Computed values

[vdW-DF2] Hf2ZrBC2 (space group P3m1), Ti substituting for Zr, 1 in 4: density of states within about 0.4 eV of the Fermi energy = 0.259 states/eV per atom